Simulation summary

Formula, System, Method, Remark, Result
hydroxylated (001) face of monoclinic-phase HfO2 with bridge-bonded OH at an areal density of 7.6 nm⁻², "band of the bend of OH bonded to two Hf and Mo (mixed with the bend of OH bonded to two Hf; the higher in wavenumber of 2 such; one mode per cell) at the reacting site after the step O-H* + MoO2Cl2 → O-MoO2Cl* + HCl, in-plane cell area of 1.1 nm²", r2SCAN+rVV10, such values missed their lab check in r2SCAN+rVV10; the product may have lower forms, harm. freq. 787 1/cm
α-cristobalite SiO2(101) slab bearing 4.9 single silanols (≡Si-OH) per square nanometer of surface, "band of the Si-O stretch of OH bonded to Si (mixed with the bend of OH bonded to Si; motion of the slab's own bonds; 9 modes per cell) at the reacting site before the step O-H* + Hf(OiPr)4 → O-Hf(OiPr)3* + iPrOH, in-plane cell area of 1.6 nm²", r2SCAN+rVV10, such values missed their lab check in r2SCAN+rVV10, intensity-weighted mean harmonic frequency 920 1/cm; harmonic band position after H → D exchange 866 1/cm